With HISS+SOC, we obtain for CuIn4 (Pm-3m, #221) (remark: doubtful) a near-Fermi-level density of states (DOS, window half-width ≈ 0.2 eV) of 0.333 states/eV per atom. With r2SCAN+rVV10, we obtain for RuSiTi (P-62m, #189) a near-Fermi-level density of states (DOS, window half-width ≈ 0.2 eV) of 0.570 states/eV per atom. Calculations on BaRu2Sb2 (I4/mmm) with DFT-PBEsol yield a near-Fermi-level density of states (DOS, window half-width ≈ 0.2 eV) of 0.386 states/eV per atom. Calculations on Y2AgGa (P4/mmm) (on the lattice of Y2CuGa) with v2-sregTM yield a near-Fermi-level density of states (DOS, window half-width ≈ 0.2 eV) of 0.664 states/eV per atom and an avg. Fermi velocity v_F of 3.529 10⁵ m/s. Calculations on Mg2Ni3As (R-3m) with DFT (LDA) yield a near-Fermi-level density of states (DOS, window half-width ≈ 0.2 eV) of 0.531 states/eV per atom. Calculations on ScRhZn2 (I4/mmm) with DFT-r2SCAN yield a near-Fermi-level density of states (DOS, window half-width ≈ 0.2 eV) of 0.298 states/eV per atom, an avg. Fermi velocity v_F of 7.295 10⁵ m/s, a directionally averaged bare plasma frequency of 5.375 eV, a bare in-plane plasma frequency ω_p,ab of 5.793 eV, an intraband plasma frequency ω_p (E ∥ c) of 4.424 eV and a direction-averaged ρλ of 13.08 10⁻¹⁶ Ω m². Calculations on BaH6NiZn (P-6m2, #187) with PBEsol+SOC yield a near-Fermi-level density of states (DOS, window half-width ≈ 0.2 eV) of 0.104 states/eV per atom. With vdW-DF-C09, we obtain for Pt3Ni2In (P4/mmm) (on the lattice of Pt3Ni2Au) a near-Fermi-level density of states (DOS, window half-width ≈ 0.2 eV) of 1.145 states/eV per atom, a spin polarization near E_F of -47.16 % and a maximum spin magnetic moment on a single atom of 0.567 μB. With mBEEF, we obtain for Zr6InGa (Pm-3) a near-Fermi-level density of states (DOS, window half-width ≈ 0.2 eV) of 1.067 states/eV per atom. Calculations on CuSn3Sr (I4mm, #107) (with the lattice vectors of SrCuGe3) with DFT-HSE06 yield a near-Fermi-level density of states (DOS, window half-width ≈ 0.2 eV) of 0.173 states/eV per atom. Calculations on GeS3TeZr (P3m1, #156) with DFT-HSE06 yield a near-Fermi-level density of states (DOS, window half-width ≈ 0.2 eV) of 0.150 states/eV per atom. With optPBE-vdW, we obtain for NTiZr2 (Immm, #71) (with the lattice vectors of HfZr2N) a near-Fermi-level density of states (DOS, window half-width ≈ 0.2 eV) of 0.710 states/eV per atom and an avg. Fermi velocity v_F of 2.915 10⁵ m/s. With WC, we obtain for Ru2V (Immm, #71) ((100) biaxial strain, ε = +0.8%) a near-Fermi-level density of states (DOS, window half-width ≈ 0.2 eV) of 1.420 states/eV per atom and an avg. Fermi velocity v_F of 3.191 10⁵ m/s. Calculations on Au2CaGaGe (I4mm, #107) with DFT-HSE06 yield a near-Fermi-level density of states (DOS, window half-width ≈ 0.2 eV) of 0.330 states/eV per atom. Calculations on Mo2Ru (I4/mmm) with DFT-HSE06 yield a near-Fermi-level density of states (DOS, window half-width ≈ 0.2 eV) of 0.838 states/eV per atom and an avg. Fermi velocity v_F of 5.524 10⁵ m/s. Calculations on Ti4VIr3 (I4/mmm) with LAK yield a near-Fermi-level density of states (DOS, window half-width ≈ 0.2 eV) of 0.421 states/eV per atom. Calculations on Cd2CuTi6 (Fmmm, #69) (uniaxial [010] strain of +2.25%, laterally clamped) with WC yield a near-Fermi-level density of states (DOS, window half-width ≈ 0.2 eV) of 0.868 states/eV per atom. With AM05+SOC, we obtain for GaNi2Pd (P4/mmm, #123) a near-Fermi-level density of states (DOS, window half-width ≈ 0.2 eV) of 0.969 states/eV per atom, a maximum spin magnetic moment on a single atom of 0.328 μB and a maximum absolute local orbital moment of 0.024 μB. With optPBE-vdW, we obtain for Cu2O2PbS2Sr (P3m1, #156) a near-Fermi-level density of states (DOS, window half-width ≈ 0.2 eV) of 0.851 states/eV per atom. With WC, we obtain for Mg2RuCd (Imm2) a near-Fermi-level density of states (DOS, window half-width ≈ 0.2 eV) of 0.535 states/eV per atom and an avg. Fermi velocity v_F of 4.217 10⁵ m/s. With AM05, we obtain for CoGeV (P6_3/mmc, #194) ((0001) biaxial strain, ε = -2.4%) (remark: doubtful: the average over energy may be far from the value at the Fermi level itself, and can even change the other way) a near-Fermi-level density of states (DOS, window half-width ≈ 0.2 eV) of 1.047 states/eV per atom. With DFT-HSE06, we obtain for A15 PtTi3 a near-Fermi-level density of states (DOS, window half-width ≈ 0.2 eV) of 0.847 states/eV per atom. With AM05, we obtain for NbNiPt (C2/c, #15) ((001) biaxial strain, ε = +4.5%) a near-Fermi-level density of states (DOS, window half-width ≈ 0.2 eV) of 0.734 states/eV per atom. Calculations on CoCuSr2 (R3m, #160) with DFT-PBEsol yield a near-Fermi-level density of states (DOS, window half-width ≈ 0.2 eV) of 0.802 states/eV per atom, an avg. Fermi velocity v_F of 2.202 10⁵ m/s, a spin polarization near E_F of -23.21 %, a Hill-averaged shear modulus G_H of 12.09 GPa, a VRH-averaged elastic modulus E of 31.48 GPa and a c11 of 70.67 GPa. With HISS+SOC, we obtain for Ba2NaSr (F-43m, #216) a near-Fermi-level density of states (DOS, window half-width ≈ 0.2 eV) of 1.209 states/eV per atom. With DFT (LDA), we obtain for Se6SnTiZr (P3m1, #156) (uniaxial [0001] strain of +0.5%) a near-Fermi-level density of states (DOS, window half-width ≈ 0.2 eV) of 0.128 states/eV per atom. Calculations on AuCuGe2Sr (I-4m2, #119) ((001) biaxial strain, ε = +1.5%) with DFT (LDA) yield a near-Fermi-level density of states (DOS, window half-width ≈ 0.2 eV) of 0.308 states/eV per atom, a strain energy of 3.056 meV per atom and an average in-plane stress (tensile positive) of 1.894 GPa. Calculations on TiNb2RuN4 (Pmm2) with DFT-r2SCAN yield a near-Fermi-level density of states (DOS, window half-width ≈ 0.2 eV) of 0.341 states/eV per atom. With PBEsol+SOC, we obtain for CeAg2In (Fm-3m) a near-Fermi-level density of states (DOS, window half-width ≈ 0.2 eV) of 1.992 states/eV per atom, a maximum spin magnetic moment on a single atom of 0.566 μB and a maximum absolute local orbital moment of 0.573 μB. As measured, CeAg2In (Fm-3m) has an ordered moment of 0.97 μB (L2_1 (Heusler), for Ce, neutron diffraction). Calculations on B2PdTi2 (Cmmm, #65) with DFT-PBEsol yield a near-Fermi-level density of states (DOS, window half-width ≈ 0.2 eV) of 0.542 states/eV per atom, a Hill-averaged shear modulus G_H of 141.0 GPa, a VRH-averaged elastic modulus E of 347.3 GPa, a ν_H of 0.232, a longitudinal wave velocity of the polycrystalline aggregate of 7.766 km s⁻¹ and a S-wave velocity of the polycrystalline material of 4.589 km s⁻¹. Calculations on Cu2NiZn4 (I4/mmm, #139) with vdW-DF-cx yield a near-Fermi-level density of states (DOS, window half-width ≈ 0.2 eV) of 0.290 states/eV per atom. Calculations on ordered Sn0.5Ge0.2Si0.3 (R3m, #160) with LAK yield a near-Fermi-level density of states (DOS, window half-width ≈ 0.2 eV) of 0.104 states/eV per atom.